DFT results

| crystal | method | remark | thermochemical threshold E$_{th}$(0 K) [eV] |
|---|---|---|---|
| gas-phase dissociative ionization e⁻ + Mo(NtBu) → Mo⁺ + NtBu + 2 e⁻ | CCSD(T)//ωB97X-D3(BJ) | not checked against measurements; a large triples correction; a ground state's spin is unsure; spin-contaminated | 10.84 |